Simulation summary

## an isolated pair of neutral Ti and Lu atoms, lowest electronic state found
scalar-relativistic r2SCAN results
energy of the HOMO with the atoms 2.2 Å apart: -3.33 eV

## β-silicon nitride, O interstitial complexed with a Si vacancy, charge +3, spin 1/2, about C1 symmetry, nucleus: N with 2 N at 1.35 to 1.36 Å and 1 O at 1.37 Å, part of the defect and with the most spin
HSE06 hybrid DFT results
a_iso(¹⁴N): 63.6 MHz
¹⁴N anisotropic hyperfine constant b (A∥ = a + 2b): 31.1 MHz
CQ(¹⁴N): -5.67 MHz
EFG asymmetry (Vxx − Vyy)/Vzz: 0.29
site spin magnetisation (Voronoi-cell integration): 0.467 electrons
PAW-sphere s spin population of the atom: 0.027 electrons

## free-standing HfO2 slab (parent phase: monoclinic P21/c, orientation: (001), cation layers: 5), before adsorption
r2SCAN+rVV10 results
remark: not checked against measurements
E_surf (mean of both faces): 2.02 J/m²
energy with respect to the bulk monoclinic (P21/c) phase: 666.3 meV per cation
absolute value of the vacuum-level discontinuity across the film: 0.01 eV

## W-site-doped 2H-WSe2 (P63/mmc) with an atomic ratio Nb/(W + Nb) of 2% (3.2×10²⁰ cm⁻³), bulk layered compound, periodic impurities in the neutral charge state, lattice vectors from r2SCAN+rVV10 before doping, SOC off
TASK on r2SCAN+rVV10 geometries results
remark: not checked against measurements
doping-induced valence band edge shift (aligned at the host cores): 0.046 eV
remaining spectral weight at the top of the valence band: 97 %
VBM weight on Nb: 2.9 %
CBM energy of the doped crystal relative to the pristine CBM, after alignment at the host cores: 0.016 eV
Bloch spectral weight of the CB edge: 99 %
Nb share of the CB edge: 0.5 %

## a-Al2O3 slab with 7.2 surface OH per nm², bis(ethylcyclopentadienyl)ruthenium adsorbed, 1.11 nm² supercell
r2SCAN+rVV10 results
remark: includes a surface proton's move; one patch of a glass that a learned potential made; the slab has a lower form
dipole moment change per cell upon adsorption (positive end outward = positive): 0.10 e Å
ΔE_ZPE of adsorption: 0.03 eV
ΔS_ads (harmonic, 250 °C, 1 bar): -189 J/(mol K)

## a Ga vacancy near the interface of pseudomorphic Al0.5Ga0.5N on GaN(0001), 6.0 Å into the Al0.5Ga0.5N from interface 2, the N face, (000-1), of GaN against Al0.5Ga0.5N, at a site bonded to 4 N
HISS results
remark: one site in one model; shallow levels aren't counted; a nearby site is lower; a lower state of another sort isn't counted; the defect moves or rebonds away from this site; includes a wider rearrangement of the stack; a broken-symmetry spin state
stable charge state q at EF = EV (GaN): 4 e
thermodynamically stable charge state at EF = E_CBM in GaN: -3 e

## a free-standing (101) film of 12 cation layers cut from polar orthorhombic (Pca21) Hf0.5Zr0.5O2, polar axis c, Hf and Zr in alternate planes, with 3 H2O taken up on each face and 1 × (H⁺ taken off on the positive face and H⁺ added on the negative face) per 37 Å² cell
one-shot HSE06 on r2SCAN+rVV10 orbitals and geometries results
remark: not checked against measurements; some molecules are loosely bound and turn easily; sensitive to the arrangement of H; the k-mesh can miss a band edge
electron affinity of the P+ face measured from the bulk EC: 0.65 eV
χ (bulk CBM, P⁻ surface): 0.81 eV

## cubic IrAl (#221), slip by 1/2[1-11] on (110), εxx = εyy = −2%, with x and y in the plane
LDA on r2SCAN geometries results
remark: not checked against measurements; the energy rises all the way to the end
unstable stacking energy, atoms relaxed only perpendicular to the fault plane: 1223 mJ/m²